Simulation summary

At the r2SCAN meta-GGA level, HoTmO2(OH)2 (Pm) shows an electron mass (along b) of 0.39 m_e, an electron mass (normal to the bc plane) of 0.48 m_e and an electron mass (along c) of 0.54 m_e.